Calculations on AlN [No. 186] (wurtzite-type, sheared along [0001] on (11-20) with the remaining stresses relaxed to zero) with DFT-PBEsol (remark: the same calculation in r2SCAN missed its lab check; in r2SCAN an instability sets in before the peak) yield an ideal shear strength (ISS) taken as the first peak in true stress of 24.2 GPa. With HSE06 on r2SCAN geometries, we obtain for an ordered substitutional alloy with C occupying 1/32 of the Si sites in Si [No. 227] (electrically neutral I-43m cell of Si31C, shear loading along [11-2] on (111), fully relaxed apart from the imposed shear) (remark: not checked against measurements; a rough estimate, from a coarse k-mesh; earlier instabilities weren't tested) a theoretical strength in shear τth (estimated at the strain of the r²SCAN stress peak) of 10.5 GPa. Calculations on SiC [No. 216] (pure shear stress on the (111) plane in the [-1-12] direction) with RPBE (remark: the same calculation in r2SCAN missed its lab check) yield an ideal shear strength (ISS) taken as the first peak in true stress of 47.1 GPa. Calculations on BN [No. 216] (pure shear stress on the (111) plane in the [-1-12] direction) with RPBE (remark: the same calculation in r2SCAN missed its lab check) yield an ideal shear strength (ISS) taken as the first peak in true stress of 83.8 GPa. With RPBE, we obtain for TaN [No. 225] (pure shear stress on the (111) plane in the [11-2] direction) (remark: the same calculation in r2SCAN missed its lab check; in r2SCAN the structure is unstable, or nearly so, even before it's strained; earlier instabilities weren't tested) an ideal shear strength (ISS) taken as the first peak in true stress of 8.51 GPa. With DFT-r2SCAN, we obtain for an ordered substitutional alloy with Ga occupying 1/16 of the C sites in C [No. 227] (electrically neutral F-43m cell of C15Ga, shear loading along [11-2] on (111), fully relaxed apart from the imposed shear) (remark: not checked against measurements; earlier instabilities weren't tested) an ideal shear strength (ISS) taken as the first peak in true stress of 53.3 GPa, an engineering shear strain γm corresponding to the stress maximum of 22.8 % and a solute-induced relative change in the ideal shear strength (ISS) of the host of -45.4 %. Calculations on Ge [Fd-3m] (in shear on (001) along [110], other stresses relaxed) with DFT-r2SCAN (remark: this method missed its lab check) yield an ideal shear strength (ISS) taken as the first peak in true stress of 11.4 GPa and a ratio of ideal shear strength to shear modulus of 0.170.